Calculated properties

vdW-DF-cx run on LaOH [F-43m], (110) surface, 11.9 Å film finished: calculated min. direct gap = 2.989 eV
PBEsol run on Cu2Ru3TaTi4 [Cm], Ru_Ti (q = 0) defect (site 3 of 4), 30-atom cell finished: mean density of states in a window of roughly ±0.4 eV centred on EF = 0.710 states/eV per atom
r2SCAN-L run on Ag3HfPt2Sc2 [Amm2] finished: volume per atom = 19.1 Å^3/atom
HSE06 run on RuNi4Al5 [P4/m], (101) surface, 10.7 Å film finished: mean density of states in a window of roughly ±0.2 eV centred on EF = 0.355 states/eV per atom